{"formula": "Fm-3m ZrN(100) on Fm-3m NiSi2(111)", "xc": "r2SCAN+rVV10", "work per unit area to separate the interface into two free surfaces [J/m^2]": 2.08, "shortest interatomic distance across the interface [Å]": 1.93, "work function difference (film minus the substrate) [eV]": -2.46}
{"formula": "R-3m CdCl2(0001) on Fm-3m ThO2(111), fit 2", "xc": "r2SCAN+rVV10", "work per unit area to separate the interface into two free surfaces [J/m^2]": 0.255, "shortest interatomic distance across the interface [Å]": 3.06, "interface dipole potential step ΔV [eV]": -0.0521}
{"formula": "Si (100)/Bi2SiO5 (100) junction", "xc": "r2SCAN+rVV10", "work per unit area to separate the interface into two free surfaces [J/m^2]": 2.67, "shortest interatomic distance across the interface [Å]": 1.66, "interface dipole potential step ΔV [eV]": 1.51}
{"formula": "P-6m2 WC(10-10) on P42/mnm TiO2(100)", "xc": "r2SCAN+rVV10", "remark": "this method failed a lab check: work of separation", "work per unit area to separate the interface into two free surfaces [J/m^2]": 0.696}
{"formula": "Pt (100)/Yb (100) junction", "xc": "r2SCAN+rVV10", "work per unit area to separate the interface into two free surfaces [J/m^2]": 4.34, "shortest interatomic distance across the interface [Å]": 2.83}
{"formula": "Fd-3m Ge(111) on P21/m V2O5(001)", "xc": "r2SCAN+rVV10", "work per unit area to separate the interface into two free surfaces [J/m^2]": 1.21, "shortest interatomic distance across the interface [Å]": 1.85, "interface dipole potential step ΔV [eV]": -2.52}
{"formula": "CoO (100)/Zn2SnO4 (001) [spinel (100)] junction", "xc": "r2SCAN+rVV10", "work per unit area to separate the interface into two free surfaces [J/m^2]": 2.48, "shortest interatomic distance across the interface [Å]": 2.07, "interface dipole potential step ΔV [eV]": -0.205}
{"formula": "Re (0001)/hexagonal NbN (10-10) junction, fit 2", "xc": "r2SCAN+rVV10", "work per unit area to separate the interface into two free surfaces [J/m^2]": 3.68, "shortest interatomic distance across the interface [Å]": 2.03, "work function difference (film minus the substrate) [eV]": -0.778}
{"formula": "P4/nmm WO3(001) on P4/nmm BiOF(001)", "xc": "r2SCAN+rVV10", "work per unit area to separate the interface into two free surfaces [J/m^2]": 0.277, "shortest interatomic distance across the interface [Å]": 2.67, "interface dipole potential step ΔV [eV]": -0.0942}
{"formula": "Mg3Sb2 (0001)/Ge (110) junction, fit 2", "xc": "r2SCAN+rVV10", "work per unit area to separate the interface into two free surfaces [J/m^2]": 1.10, "shortest interatomic distance across the interface [Å]": 2.58, "interface dipole potential step ΔV [eV]": -1.23}
{"formula": "FeNi (001)/SrTiO3 (100) junction", "xc": "r2SCAN+rVV10", "remark": "this method failed a lab check: work of separation", "work per unit area to separate the interface into two free surfaces [J/m^2]": 2.10}
{"formula": "Nb (110)/ZrN (110) (rock salt structure)", "xc": "r2SCAN+rVV10", "reversible work per unit area to separate the interface into two free surfaces [J/m^2]": 3.79, "W_ad (capped at 2γ_metal) [J/m^2]": 3.79, "contact angle [degrees]": 58.2, "interface spacing [Å]": 2.33}